Computed values

1. low-cristobalite SiO2(101) (single-silanol coverage: 4.9 nm⁻²), band of the bend of OH bonded to Si (mixed with the Si-O stretch of OH bonded to Si; motion of the slab's own bonds; 3 modes per cell) at the reacting site after the step O-H* + HfI4 → O-HfI3* + HI, simulation cell of 1.6 nm²: rev-vdW-DF2 (remark: such values missed their lab check in r2SCAN+rVV10; the product may have lower forms; less sure, as it couples to atoms that were held) intensity-weighted band centre (harmonic) 856 1/cm